Ni₂Pd (Immm), (100) facet, d_slab = 6.5 Å by DFT-r2SCAN → calculated bandgap 0.00 eV
Ga₂Se₂Te (I4₁md) by DSH → calculated largest Eg near the Fermi energy 3.061 eV, calculated highest occupied to lowest unoccupied eigenvalue gap 3.061 eV
AgPt₅Zn₆ (Cmmm), (010) facet, d_slab = 12.0 Å by DFT-r2SCAN → N(E) within ~0.2 eV of EF 0.329 states/eV per atom
F₆MgTl₂Zn (P4/mmm), In_Tl, In doping level: 12.5% by DFT-HSE06 → calculated largest Eg near the Fermi energy 3.929 eV, calculated highest occupied to lowest unoccupied eigenvalue gap 3.929 eV